Simulation summary

formula & space group & case & functional & remark & specific surface energy [J m⁻²] \\
\hline
tetragonal Cu$_2$PdY$_3$(1 1 0) surface & P4/mmm & 7.3-Å-thick slab & HISS & doubtful: it includes the strain energy of another functional's geometry & 1.12 \\
BaBF5 & Pmn21 & (100) surface, 9.9 Å film & PBEsol+D3 & doubtful: it includes the strain energy of another functional's geometry & 0.50 \\